Calculated properties

| Crystal | Case | Method | Remark | ¹⁷O C_Q [MHz] |
|---|---|---|---|---|
| amorphous In-Ga-Zn-O (In:Ga:Zn = 1:2:1) | O atom (bonded to 3 Ga at 1.85 to 1.93 Å), defect-free, quenched sample 5 | r²SCAN with semicore states | such values missed their lab check; a learned potential made the glass | 4.50 |